1. theta-Al2O3, Si incorporated on the Al sublattice (Si_Al), charge 0, spin 1/2, on the Al site with 4 O at a mean 1.77 Å, about C1 symmetry, nucleus: Al with 6 O at 1.86 to 2.00 Å, 3.29 Å from the atom with the most spin: DFT-HSE06 (remark: this charge is never the stable one; the isotropic part lacks core polarization) a_iso(²⁷Al) 47.5 MHz, axial part b of the aluminum-27 hyperfine interaction (A∥ = A_iso + 2b) 2.22 MHz
2. wurtzite GaN (P63mc), Al on Ga's site next to Fe on Ga's site, charge 0, spin 5/2, about C1 symmetry, nucleus: Al with 4 N at 1.89 to 1.91 Å, part of the defect, 3.18 Å from the atom with the most spin: PBEsol on HSE06 geometries (remark: the isotropic part lacks core polarization) a_iso(²⁷Al) 3.45 MHz, axial part b of the aluminum-27 hyperfine interaction (A∥ = A_iso + 2b) 0.66 MHz
3. wurtzite AlN (P63mc), Ga on Al's site next to interstitial N, charge +1, spin 1, about Cs symmetry, nucleus: Al with 4 N at 1.84 to 1.88 Å, 2.62 Å from the atom with the most spin, mean of 2 alike: DD-PBE0 on HSE06 geometries (remark: the isotropic part lacks core polarization) a_iso(²⁷Al) 22.9 MHz, axial part b of the aluminum-27 hyperfine interaction (A∥ = A_iso + 2b) 4.50 MHz
4. MgO (Fm-3m), Al on Mg's site next to Sc on Mg's site, charge +1, spin 1/2, about C2v symmetry, nucleus: Al with 6 O at 1.93 to 1.99 Å, part of the defect, 3.02 Å from the atom with the most spin: PBEsol on HSE06 geometries (remark: the isotropic part lacks core polarization) a_iso(²⁷Al) 116 MHz, axial part b of the aluminum-27 hyperfine interaction (A∥ = A_iso + 2b) 0.34 MHz